Calculated properties

r2SCAN predicts that D022 Pd₃Ta (temperature: 300 K) has a cubic anharmonic force as a percentage of the harmonic force at classical thermal displacements of 15, a 100 × τ_4ph⁻¹/τ_total⁻¹ for heat-carrying modes of 11 and a 100 × κ_C/(κ_P + κ_C) of 1.
r²SCAN+U predicts that F₂HMn₂O₃P in Pnma, orthorhombic (temperature: 300 K) has a cubic anharmonic force as a percentage of the harmonic force at classical thermal displacements of 16, a 100 × τ_4ph⁻¹/τ_total⁻¹ for heat-carrying modes of 9 and a 100 × κ_C/(κ_P + κ_C) of 15.
r2SCAN predicts that zircon-type gadolinium orthovanadate (temperature: 300 K) has a cubic anharmonic force as a percentage of the harmonic force at classical thermal displacements of 13, a 100 × τ_4ph⁻¹/τ_total⁻¹ for heat-carrying modes of 7 and a 100 × κ_C/(κ_P + κ_C) of 4.
r2SCAN gives HoPS₄ (holmium thiophosphate) in I4₁/acd, tetragonal (temperature: 600 K) a cubic anharmonic force as a percentage of the harmonic force at classical thermal displacements of 23, a 100 × τ_4ph⁻¹/τ_total⁻¹ for heat-carrying modes of 11 and a 100 × κ_C/(κ_P + κ_C) of 36.
r2SCAN gives CoMnSiTi in F4̄3m, cubic (temperature: 600 K) a cubic anharmonic force as a percentage of the harmonic force at classical thermal displacements of 13, a 100 × τ_4ph⁻¹/τ_total⁻¹ for heat-carrying modes of 16 and a 100 × κ_C/(κ_P + κ_C) of 1.
r2SCAN gives BiGdO₃ in R3̄, rhombohedral (temperature: 300 K) a cubic anharmonic force as a percentage of the harmonic force at classical thermal displacements of 16, a 100 × τ_4ph⁻¹/τ_total⁻¹ for heat-carrying modes of 10 and a 100 × κ_C/(κ_P + κ_C) of 15.
r²SCAN+rVV10 predicts that BiBrMnSe₂ in Pnma, orthorhombic (temperature: 300 K) has a cubic anharmonic force as a percentage of the harmonic force at classical thermal displacements of 19, a 100 × τ_4ph⁻¹/τ_total⁻¹ for heat-carrying modes of 8 and a 100 × κ_C/(κ_P + κ_C) of 19.
r²SCAN+U gives BaCo₂O₇Sn₂ in C2/m, monoclinic (temperature: 300 K) a cubic anharmonic force as a percentage of the harmonic force at classical thermal displacements of 15, a 100 × τ_4ph⁻¹/τ_total⁻¹ for heat-carrying modes of 9 and a 100 × κ_C/(κ_P + κ_C) of 13.
r2SCAN gives Ba₂HfO₄ in I4/mmm, tetragonal (temperature: 600 K) a cubic anharmonic force as a percentage of the harmonic force at classical thermal displacements of 22, a 100 × τ_4ph⁻¹/τ_total⁻¹ for heat-carrying modes of 23 and a 100 × κ_C/(κ_P + κ_C) of 18.
r²SCAN+rVV10 predicts that In₂Se₃ (indium sesquiselenide) in Cc, monoclinic (temperature: 600 K) has a cubic anharmonic force as a percentage of the harmonic force at classical thermal displacements of 27, a 100 × τ_4ph⁻¹/τ_total⁻¹ for heat-carrying modes of 25 and a 100 × κ_C/(κ_P + κ_C) of 13.
r²SCAN+rVV10 predicts that GaTe in R-3m (at 300 K) has a cubic anharmonic force as a percentage of the harmonic force at classical thermal displacements of 18, a 100 × τ_4ph⁻¹/τ_total⁻¹ for heat-carrying modes of 11 and a 100 × κ_C/(κ_P + κ_C) of 0.00.
r²SCAN+rVV10 predicts that fluorite-type strontium dichloride (temperature: 300 K) has a cubic anharmonic force as a percentage of the harmonic force at classical thermal displacements of 23, a 100 × τ_4ph⁻¹/τ_total⁻¹ for heat-carrying modes of 11 and a 100 × κ_C/(κ_P + κ_C) of 7.
r2SCAN predicts that Sm3CuSiS7 in P63 (at 300 K) has a cubic anharmonic force as a percentage of the harmonic force at classical thermal displacements of 17, a 100 × τ_4ph⁻¹/τ_total⁻¹ for heat-carrying modes of 5 and a 100 × κ_C/(κ_P + κ_C) of 7.
r2SCAN gives beta-molybdenum diboride in R3̄m, rhombohedral (temperature: 600 K) a cubic anharmonic force as a percentage of the harmonic force at classical thermal displacements of 18, a 100 × τ_4ph⁻¹/τ_total⁻¹ for heat-carrying modes of 4 and a 100 × κ_C/(κ_P + κ_C) of 1.
r²SCAN+rVV10 gives CaGa₂Te₄ in Cccm, orthorhombic (temperature: 300 K) a cubic anharmonic force as a percentage of the harmonic force at classical thermal displacements of 19, a 100 × τ_4ph⁻¹/τ_total⁻¹ for heat-carrying modes of 8 and a 100 × κ_C/(κ_P + κ_C) of 7.
r²SCAN+rVV10 gives GaHgSbTe in R3m, rhombohedral (temperature: 300 K) a cubic anharmonic force as a percentage of the harmonic force at classical thermal displacements of 21, a 100 × τ_4ph⁻¹/τ_total⁻¹ for heat-carrying modes of 30 and a 100 × κ_C/(κ_P + κ_C) of 4.
r2SCAN gives ZrGeO₄ (zirconium orthogermanate) in I4₁/amd, tetragonal (temperature: 300 K) a cubic anharmonic force as a percentage of the harmonic force at classical thermal displacements of 13, a 100 × τ_4ph⁻¹/τ_total⁻¹ for heat-carrying modes of 5 and a 100 × κ_C/(κ_P + κ_C) of 4.
r2SCAN gives AsGePZn in R3m, rhombohedral (temperature: 300 K) a cubic anharmonic force as a percentage of the harmonic force at classical thermal displacements of 16, a 100 × τ_4ph⁻¹/τ_total⁻¹ for heat-carrying modes of 11 and a 100 × κ_C/(κ_P + κ_C) of 0.00.
r2SCAN predicts that K2NaAlO3 in Cmme (at 600 K) has a cubic anharmonic force as a percentage of the harmonic force at classical thermal displacements of 26, a 100 × τ_4ph⁻¹/τ_total⁻¹ for heat-carrying modes of 20 and a 100 × κ_C/(κ_P + κ_C) of 28.
r2SCAN predicts that Ba₂InO₆Sb in Fm3̄m, cubic (temperature: 600 K) has a cubic anharmonic force as a percentage of the harmonic force at classical thermal displacements of 22, a 100 × τ_4ph⁻¹/τ_total⁻¹ for heat-carrying modes of 26 and a 100 × κ_C/(κ_P + κ_C) of 19.
r2SCAN predicts that Cr₃Cu₂HfS₈ in Pmna, orthorhombic (temperature: 300 K) has a cubic anharmonic force as a percentage of the harmonic force at classical thermal displacements of 18, a 100 × τ_4ph⁻¹/τ_total⁻¹ for heat-carrying modes of 6 and a 100 × κ_C/(κ_P + κ_C) of 2.
r²SCAN+rVV10 predicts that Cu₂GeHgSe₂Te₂ in C2, monoclinic (temperature: 300 K) has a cubic anharmonic force as a percentage of the harmonic force at classical thermal displacements of 24, a 100 × τ_4ph⁻¹/τ_total⁻¹ for heat-carrying modes of 24 and a 100 × κ_C/(κ_P + κ_C) of 5.
r2SCAN predicts that HfLiRbS₃ in Cmcm, orthorhombic (temperature: 600 K) has a cubic anharmonic force as a percentage of the harmonic force at classical thermal displacements of 29, a 100 × τ_4ph⁻¹/τ_total⁻¹ for heat-carrying modes of 18 and a 100 × κ_C/(κ_P + κ_C) of 16.
r²SCAN+rVV10 gives CdIn2SiAs4 in I-42m (at 600 K) a cubic anharmonic force as a percentage of the harmonic force at classical thermal displacements of 25, a 100 × τ_4ph⁻¹/τ_total⁻¹ for heat-carrying modes of 24 and a 100 × κ_C/(κ_P + κ_C) of 3.